First-principles data

compound & symmetry & system & experiment & theory & result \\
\hline
NiAs-type CrTe & - & - & ordered moment 2.45 μB (NiAs type, for Cr) & PBEsol & DOS within ~0.2 eV of EF 0.571 states/eV per atom; ⟨vF⟩ 3.746 10⁵ m/s; spin polarisation of the electronic states near the Fermi level 41.06 %; maximum atom-resolved spin moment 3.667 Bohr magnetons \\
Fe4P & Pm-3m & - & - & PBE & DOS within ~0.2 eV of EF 0.971 states/eV per atom; spin polarisation of the electronic states near the Fermi level -67.62 %; maximum atom-resolved spin moment 3.209 Bohr magnetons \\
Ti2PdZn & P4/mmm & under biaxial strain of +1% in the (001) plane & - & PBE & DOS within ~0.2 eV of EF 1.117 states/eV per atom; ⟨vF⟩ 2.577 10⁵ m/s; energy difference ΔE with respect to the unstrained lattice 0.526 meV/atom; mean in-plane stress (negative in compression) 0.825 GPa \\
Ag2Cu3InSn2 & Pm & +2% biaxial strain in the (100) plane, other dimensions held & - & r2SCAN & DOS within ~0.2 eV of EF 0.333 states/eV per atom; energy difference ΔE with respect to the unstrained lattice 7.013 meV/atom; mean in-plane stress (negative in compression) 3.148 GPa \\